Simulation summary

| Formula | Space group | Case | Theory | Remark | Result |
|---|---|---|---|---|---|
| c-In<sub>2</sub>O<sub>3</sub> | - | lithium dopant on an indium site, C2-symmetric In site, q = +1, 1 unpaired electron(s), no free-carrier scattering, 1×10²⁰ cm⁻³ | HSE06 (partly with r²SCAN force constants) + T-matrix and Boltzmann transport | the same calculation in r2SCAN missed its lab check on dopants that give free carriers; the defect's scattering is probably a little low; leaves out scattering by the defect's spin or reorientation; rough, as an atom is too loosely held to be harmonic | average phonon-defect scattering rate at 0.5 THz due to force-constant changes only 0.11 ns⁻¹; average phonon-defect scattering rate at 1 THz due to force-constant changes only 2.2 ns⁻¹; average phonon-defect scattering rate at 1.5 THz due to force-constant changes only 53 ns⁻¹; average phonon-defect scattering rate at 2 THz due to force-constant changes only 75 ns⁻¹; average phonon-defect scattering rate at 3 THz due to force-constant changes only 130 ns⁻¹; average phonon-defect scattering rate at 4 THz due to force-constant changes only 130 ns⁻¹ |
| GaInZnO<sub>4</sub> | R3m | platinum dopant on an indium site, modeled as ordered, q = +1 defects at 1E20/cm³, no phonon scattering by electrons or holes | PBEsol (partly with r²SCAN force constants) + T-matrix and Boltzmann transport | the same calculation in r2SCAN missed its lab check on dopants that give free carriers; the defect's scattering is probably a little low; the real, disordered material conducts heat much less well | average phonon-defect scattering rate at 0.5 THz due to force-constant changes only 0.012 ns⁻¹; average phonon-defect scattering rate at 1 THz due to force-constant changes only 0.18 ns⁻¹; average phonon-defect scattering rate at 1.5 THz due to force-constant changes only 0.99 ns⁻¹ |